Simulation summary

| compound | symmetry | case | method | remark | CQ(⁷³Ge) [MHz] | atomic spin population (Voronoi partitioning) [electrons] |
|---|---|---|---|---|---|---|
| alpha-quartz GeO2 | P3121, #152 | F_O–Si_Ge pair, charge 0, spin 1/2, about C1 symmetry, nucleus: Ge with 3 O at 1.77 to 1.78 Å, with the most spin | r²SCAN on HSE06 geometries | this charge is never the stable one | -9.40 | 0.485 |